Simulation summary

According to r²SCAN, orthorhombic Ta₅Mo [Cmmm] has a density of states within about 0.2 eV of the Fermi energy of 1.065 states/eV per atom.
At the AM05 level, tetragonal Zr₅TiSn₂ [I4/mmm] (under +3% shear between [001] and [110]) shows a density of states within about 0.2 eV of the Fermi energy of 1.220 states/eV per atom, a strain-induced change in total energy of 4.435 meV atom⁻¹ and a τ of 2.261 GPa.
At the DFT-LDA level, orthorhombic PtSnSb [Pmn2₁] shows a density of states within about 0.2 eV of the Fermi energy of 0.339 states/eV per atom.
At the GGA-PBEsol level, trigonal Sn₃Ge₄C [P3m1] (-1% uniaxial deformation along [0001]) shows a density of states within about 0.2 eV of the Fermi energy of 0.127 states/eV per atom, a strain-induced change in total energy of 1.022 meV atom⁻¹ and an applied uniaxial stress (σ > 0 for tension) of -1.390 GPa.